crystal & symmetry & method & remark & top zone-centre optical mode [cm-1] \\
\hline
intermetallic V$_{6}$IrAu & Pm$\bar{3}$, cubic & GGA-PBEsol & without LO-TO splitting & 302 \\